First-principles data

At the transition-state theory on r²SCAN+rVV10 level, the reaction Si-CH3 + HBr → Si-Br + CH4 of one molecule with one Si-CH3 bond in amorphous SiC:H dielectric whose H atomic fraction is 42% (represented by Si40C44H60) (at one 1.88 Å bond chosen for a low-lying TS, where the attacked Si has 4 C neighbors and the leaving C has 3 H and 1 Si, at 106°, 108° and 120° to the bond) (remark: not checked against measurements; the glass is a bond-switching model; no tunnelling or back reaction) shows a lg A at 900 °C (prefactor A in s⁻¹, incl. ZPVE contribution) of 13.1.